DFT results

Formula  Symmetry  Method  Result
Rh₂CuAl₄  P4/mmm, tetragonal  r2SCAN meta-GGA  wavelength (dip in reflectance) 450 nm; reflectance (dip in reflectance) 32 %
C₁₆H₁₃NO₂  P1̄, triclinic  r²SCAN+rVV10 shifted to the HSE06 gap  refractive index at 589 nm (at 42° from c) 1.62; refractive index at 589 nm (at 30° from b) 1.93; refractive index at 589 nm (at 7° from a) 1.95